Task: estimate the r2SCAN+rVV10 result for perovskite KTaO3 ((110) film at 0% biaxial strain, space group Pm-3m) (remark: not checked against measurements).
Answer: effective coordination number of Ta 6, largest deviation of Ta from its ideal lattice site 0.00 Å and largest deviation of O from its ideal lattice site 0.00 Å